antimony selenoiodide in No. 62
functional: G0W0 from r2SCAN (with r2SCAN's spin-orbit coupling added)
computed G0W0+SOC direct band gap: 2.06 eV
computed minimum direct gap minus fundamental gap from G0W0 with spin-orbit coupling: 0.03 eV

SbTe2F6 in P-1
functional: G0W0 from r2SCAN (with r2SCAN's spin-orbit coupling added)
computed G0W0+SOC direct band gap: 2.58 eV
computed minimum direct gap minus fundamental gap from G0W0 with spin-orbit coupling: 0.30 eV

Bi3InS6 in No. 160
functional: G0W0 from r2SCAN (with r2SCAN's spin-orbit coupling added)
computed G0W0+SOC direct band gap: 1.15 eV
computed minimum direct gap minus fundamental gap from G0W0 with spin-orbit coupling: 0.03 eV

CdZnSeS in R3m
functional: G0W0 from r2SCAN (with r2SCAN's spin-orbit coupling added)
computed G0W0+SOC direct band gap: 1.85 eV
computed minimum direct gap minus fundamental gap from G0W0 with spin-orbit coupling: 0.00 eV

ordered CsSe0.5S0.5 in No. 14
functional: G0W0 from r2SCAN (with r2SCAN's spin-orbit coupling added)
computed G0W0+SOC direct band gap: 3.87 eV
computed minimum direct gap minus fundamental gap from G0W0 with spin-orbit coupling: 0.15 eV

AsInSeZn in No. 160
functional: G0W0 from r2SCAN (with r2SCAN's spin-orbit coupling added)
computed G0W0+SOC direct band gap: 1.04 eV
computed minimum direct gap minus fundamental gap from G0W0 with spin-orbit coupling: 0.00 eV

AsSb2Se2 in No. 12
functional: G0W0 from r2SCAN (with r2SCAN's spin-orbit coupling added)
computed G0W0+SOC direct band gap: 0.51 eV
computed minimum direct gap minus fundamental gap from G0W0 with spin-orbit coupling: 0.15 eV

Cd5TeSe4 in P3m1
functional: G0W0 from r2SCAN (with r2SCAN's spin-orbit coupling added)
computed G0W0+SOC direct band gap: 0.78 eV
computed minimum direct gap minus fundamental gap from G0W0 with spin-orbit coupling: 0.00 eV

orthorhombic strontium bismuth tantalate in No. 36
functional: G0W0 from r2SCAN (with r2SCAN's spin-orbit coupling added)
computed G0W0+SOC direct band gap: 4.22 eV
computed minimum direct gap minus fundamental gap from G0W0 with spin-orbit coupling: 0.06 eV

AgAl5S8 in F-43m
functional: G0W0 from r2SCAN (with r2SCAN's spin-orbit coupling added)
computed G0W0+SOC direct band gap: 2.91 eV
computed minimum direct gap minus fundamental gap from G0W0 with spin-orbit coupling: 0.05 eV

AuCd2GaSe4 in No. 121
functional: G0W0 from r2SCAN (with r2SCAN's spin-orbit coupling added)
computed G0W0+SOC direct band gap: 0.72 eV
computed minimum direct gap minus fundamental gap from G0W0 with spin-orbit coupling: 0.00 eV

BiO6Y3 in No. 148
functional: G0W0 from r2SCAN (with r2SCAN's spin-orbit coupling added)
computed G0W0+SOC direct band gap: 3.98 eV
computed minimum direct gap minus fundamental gap from G0W0 with spin-orbit coupling: 0.00 eV

WN2 in P6422
functional: G0W0 from r2SCAN (with r2SCAN's spin-orbit coupling added)
computed G0W0+SOC direct band gap: 1.69 eV
computed minimum direct gap minus fundamental gap from G0W0 with spin-orbit coupling: 0.10 eV

Ag2CdS2Se2Si in No. 5
functional: G0W0 from r2SCAN (with r2SCAN's spin-orbit coupling added)
computed G0W0+SOC direct band gap: 1.99 eV
computed minimum direct gap minus fundamental gap from G0W0 with spin-orbit coupling: 0.11 eV

Mg2O12Zr5 in No. 2
functional: G0W0 from r2SCAN (with r2SCAN's spin-orbit coupling added)
computed G0W0+SOC direct band gap: 6.28 eV
computed minimum direct gap minus fundamental gap from G0W0 with spin-orbit coupling: 0.00 eV

I6Se2Sn5 in No. 12
functional: G0W0 from r2SCAN (with r2SCAN's spin-orbit coupling added)
computed G0W0+SOC direct band gap: 2.10 eV
computed minimum direct gap minus fundamental gap from G0W0 with spin-orbit coupling: 0.12 eV

Br2CdCl2Tl2 in No. 139
functional: G0W0 from r2SCAN (with r2SCAN's spin-orbit coupling added)
computed G0W0+SOC direct band gap: 4.75 eV
computed minimum direct gap minus fundamental gap from G0W0 with spin-orbit coupling: 0.31 eV

In5Se7Tl in No. 11
functional: G0W0 from r2SCAN (with r2SCAN's spin-orbit coupling added)
computed G0W0+SOC direct band gap: 0.95 eV
computed minimum direct gap minus fundamental gap from G0W0 with spin-orbit coupling: 0.00 eV

MgCdTe2 in P-4m2
functional: G0W0 from r2SCAN (with r2SCAN's spin-orbit coupling added)
computed G0W0+SOC direct band gap: 2.62 eV
computed minimum direct gap minus fundamental gap from G0W0 with spin-orbit coupling: 0.00 eV

double perovskite strontium aluminum tantalate
functional: G0W0 from r2SCAN (with r2SCAN's spin-orbit coupling added)
computed G0W0+SOC direct band gap: 5.86 eV
computed minimum direct gap minus fundamental gap from G0W0 with spin-orbit coupling: 0.00 eV

Sb3Te6Y in No. 11
functional: G0W0 from r2SCAN (with r2SCAN's spin-orbit coupling added)
computed G0W0+SOC direct band gap: 0.77 eV
computed minimum direct gap minus fundamental gap from G0W0 with spin-orbit coupling: 0.15 eV

1T-ZrSe2 in P-3m1
functional: G0W0 from r2SCAN (with r2SCAN's spin-orbit coupling added)
computed G0W0+SOC direct band gap: 1.88 eV
computed minimum direct gap minus fundamental gap from G0W0 with spin-orbit coupling: 0.80 eV

AuKO in No. 139
functional: G0W0 from r2SCAN (with r2SCAN's spin-orbit coupling added)
computed G0W0+SOC direct band gap: 3.51 eV
computed minimum direct gap minus fundamental gap from G0W0 with spin-orbit coupling: 0.29 eV

chalcopyrite As2MgSn in No. 122
functional: G0W0 from r2SCAN (with r2SCAN's spin-orbit coupling added)
computed G0W0+SOC direct band gap: 1.42 eV
computed minimum direct gap minus fundamental gap from G0W0 with spin-orbit coupling: 0.00 eV

Bi2Al4O9 in Pbam
functional: G0W0 from r2SCAN (with r2SCAN's spin-orbit coupling added)
computed G0W0+SOC direct band gap: 4.82 eV
computed minimum direct gap minus fundamental gap from G0W0 with spin-orbit coupling: 0.00 eV

InScTe3 in No. 12
functional: G0W0 from r2SCAN (with r2SCAN's spin-orbit coupling added)
computed G0W0+SOC direct band gap: 0.95 eV
computed minimum direct gap minus fundamental gap from G0W0 with spin-orbit coupling: 0.04 eV

N2SSe2Y4 in No. 12
functional: G0W0 from r2SCAN (with r2SCAN's spin-orbit coupling added)
computed G0W0+SOC direct band gap: 2.76 eV
computed minimum direct gap minus fundamental gap from G0W0 with spin-orbit coupling: 0.05 eV

BaP3 in C2/m
functional: G0W0 from r2SCAN (with r2SCAN's spin-orbit coupling added)
computed G0W0+SOC direct band gap: 1.53 eV
computed minimum direct gap minus fundamental gap from G0W0 with spin-orbit coupling: 0.15 eV

CsNaTe in No. 129
functional: G0W0 from r2SCAN (with r2SCAN's spin-orbit coupling added)
computed G0W0+SOC direct band gap: 3.71 eV
computed minimum direct gap minus fundamental gap from G0W0 with spin-orbit coupling: 0.10 eV

S4Sn3 in No. 14
functional: G0W0 from r2SCAN (with r2SCAN's spin-orbit coupling added)
computed G0W0+SOC direct band gap: 1.57 eV
computed minimum direct gap minus fundamental gap from G0W0 with spin-orbit coupling: 0.11 eV

GeHf3O8 in No. 121
functional: G0W0 from r2SCAN (with r2SCAN's spin-orbit coupling added)
computed G0W0+SOC direct band gap: 7.03 eV
computed minimum direct gap minus fundamental gap from G0W0 with spin-orbit coupling: 0.13 eV

ordered In0.75Al0.25N in No. 31
functional: G0W0 from r2SCAN (with r2SCAN's spin-orbit coupling added)
computed G0W0+SOC direct band gap: 1.75 eV
computed minimum direct gap minus fundamental gap from G0W0 with spin-orbit coupling: 0.00 eV